DFT results

YSc [P6̄m2], under biaxial strain of -2.4% in the (0001) plane
functional: GGA-PBEsol
lowest zone-center optical phonon frequency (negative if imaginary): 106.0 cm⁻¹